{"compound": "gas-phase reaction Rh(hfac)(chd) → Rh(chd) + hfac", "system": "chd: 1,3-cyclohexadiene, hfac: hexafluoroacetylacetonato", "method": "PBE0-D3(BJ)", "Rh-O distance to the leaving ligand in the reactant [Å]": 2.050, "total Wiberg-Mayer bond order to the leaving ligand": 0.65, "Bader charge on the leaving ligand in the reactant [e]": -0.72, "electronic dissociation energy to unrelaxed fragments [kJ/mol]": 535}